First-principles data

| formula | space group | system | theory | Seebeck coefficient at 300 K (doping 1e+18 per cm³) [μV/K] | Seebeck coefficient at 300 K (doping 1e+19 per cm³) [μV/K] | Seebeck coefficient at 300 K (doping 1e+20 per cm³) [μV/K] | Seebeck coefficient at 300 K (doping 1e+21 per cm³) [μV/K] |
|---|---|---|---|---|---|---|---|
| TlH2PO4 | P21/c | holes | r2SCAN with spin–orbit coupling | 640 | 442 | 250 | 100 |
| Ba3SiO | Imma | n-type carriers | HSE06 with spin–orbit coupling | -351 | -187 | -87 | -29 |